Simulation summary

HISS predicts that the (110) surface of Sr3CaS4 (P4/mmm) (8.8 Å film) has a VBM depth below vacuum of 5.52 eV. r²SCAN predicts that SnRuCe (010) (C2/m) (9.5 Å film) has a WF of 3.78 eV. GGA-PBEsol gives Ga substituting for Si in La2InSi2 (P4/mbm) (1 in 12) a density of states N(E) averaged over approximately EF ± 0.4 eV of 0.461 states/eV per atom. r²SCAN gives U₃HfN₄ (Pm3̄m) a magnetic moment of 0.44 Bohr magnetons per atom.